According to DFT-HSE06, ilmenite-type zinc metatitanate (R-3, rhombohedral) (under biaxial strain of +3% in the (0001) plane, other dimensions fixed) has an electron effective mass of 2.85 m_e.
According to DFT-PBEsol, TiNiAgAl (F-43m) has a density of states within about 0.2 eV of the Fermi level of 0.547 states/eV per atom, a mean Fermi velocity of 2.194 10⁵ m/s, a shear modulus (Hill average) of 38.07 GPa, a Young's modulus (Hill average) of 105.0 GPa and a Poisson's ratio (Hill average) of 0.379.
At the vdW-DF2 level, PuCoC2 (Amm2) shows a density of states within about 0.2 eV of the Fermi level of 1.479 states/eV per atom, a mean Fermi velocity of 0.771 10⁵ m/s, a spin polarisation near the Fermi level of 91.37 % and a largest spin moment on one atom of 5.029 μB.
According to DFT-PBEsol, In2MnZr2S6 (C2/m) has a formation energy of -1.03 eV/atom.
At the DFT-HSE06 level, ordered Sr0.5Ca0.5Se2 (P4/nbm, tetragonal) shows a volume of 26.1 Å³/atom.
According to TPSS, Y2O3 (Pbcn) (remark: doubtful: it includes the strain energy of another functional's geometry) has an energy relative to the Ia-3 structure of 62.10 meV/atom.
According to r2SCAN+rVV10, AgCa2Ni4Sn3 (P-4m2, tetragonal) has a formation energy of -0.30 eV/atom.
According to SG4, SSeTe2Zn4 (Cm, monoclinic) (+1.6% uniaxial deformation along [001], cell otherwise fixed) has a theoretical band gap of 0.83 eV.
At the DFT-r2SCAN level, Fe2Au6Ni (C2/m) shows a density of states within about 0.2 eV of the Fermi level of 0.469 states/eV per atom, a spin polarisation near the Fermi level of -41.17 % and a largest spin moment on one atom of 3.477 μB.
At the DFT-PBEsol level, Al3As2Ga3P4 (P3m1, trigonal) shows a bulk modulus of 80 GPa.
According to DFT-PBEsol, In3Pd2PtZr3 (P-62m, hexagonal) has a lowest optical phonon at the zone centre (negative if imaginary) of 79.96 cm⁻¹.
At the DFT-r2SCAN level, delta′-niobium(III) nitride (P63/mmc, hexagonal) (+3% uniaxial deformation along [11-20], cell otherwise fixed) shows a mean distance to the nearest neighbour of 2.214 Å, a shortest distance from Nb to its first shell of neighbours of 2.214 Å and a longest distance from Nb to its first shell of neighbours of 2.239 Å.
At the DFT-r2SCAN level, Cu4GeSiTi3 (P-6, hexagonal) (cell parameters taken from Hf3Cu4SiGe) shows a density of states within about 0.2 eV of the Fermi level of 0.488 states/eV per atom.
According to DFT-PBEsol, C4Ca3Co (C2/m, monoclinic) has an elastic Debye temperature of 442.4 K.
According to DFT-r2SCAN, PdSiZr (P-62m, hexagonal) has a bulk modulus of 169 GPa.
According to DFT-r2SCAN, O6SnTa2 (C2/m, monoclinic) (under biaxial strain of -2.4% in the (001) plane, other dimensions fixed) has a mean distance to the nearest neighbour of 1.934 Å, a shortest distance from Sn to its first shell of neighbours of 2.437 Å and a longest distance from Sn to its first shell of neighbours of 2.450 Å.
At the MVS level, InKSe (Cmcm, orthorhombic) shows a hole mass (harmonic mean over directions) of 0.200 m_e.
At the DFT-HSE06 level, CMgSn3 (Pm-3m, cubic) (remark: doubtful: it includes the strain energy of another functional's geometry) shows a formation energy of 0.89 eV/atom.
According to PBEsol+SOC, B2CoFe2 (P4/mbm, tetragonal) has a magnetic moment of 0.84 μB/atom.
At the DFT-PBEsol level, As3B7Bi4 (R3m, rhombohedral) shows a density of states within about 0.4 eV of the Fermi level of 0.050 states/eV per atom.
According to SG4, Br2CaH4O2 (C2/m, monoclinic) has a volume of 18.8 Å³/atom.
According to MACE-MPA-0 (machine-learned potential), FePtRhV (Pmmm, orthorhombic) has a bulk modulus of 225 GPa.
At the DFT-PBEsol level, CGe7 (Pmm2, orthorhombic) ((010)-plane biaxial strain: +1%) shows a density of states within about 0.2 eV of the Fermi level of 0.076 states/eV per atom, an energy relative to the unstrained cell of 2.037 meV/atom and a mean in-plane stress, positive in tension of 1.732 GPa.
According to WC, V2CoGa (Immm) has a density of states within about 0.2 eV of the Fermi level of 0.929 states/eV per atom and a mean Fermi velocity of 2.484 10⁵ m/s.